- CaSrAgGa (F-43m): LDA formation energy -0.32 eV per atom
- Ga2La3 (I4/mmm, No. 139): PBEsol density 6.904 g/cm³, mean distance to the nearest neighbour 3.168 Å, lattice constant a 3.791 Å, lattice constant c 18.61 Å, mean distance from the Ga site to its 8 nearest neighbours 3.204 Å